Calculated properties

formula & system & method & remark & binding energy (positive if bound) relative to interstitial F 7.1 Å into the 4H-SiC (Fermi level at the VBM of 4H-SiC) [eV] & binding energy (positive if bound) relative to interstitial F 7.1 Å into the 4H-SiC (Fermi level at mid-gap of 4H-SiC) [eV] \\
\hline
C dangling bond with three Si neighbors and an added F atom near the polar 4H-SiC/SiO$_{2}$ interface in model 3 & distance from interface 2 0.9 Å, within 4H-SiC, (000$\bar{1}$) C-face in contact with SiO$_{2}$ & HSE06 & one site in one model; the site was built around H, so may be tight; a lower structure may be missing; not checked against measurements & 3.93 & 4.34 \\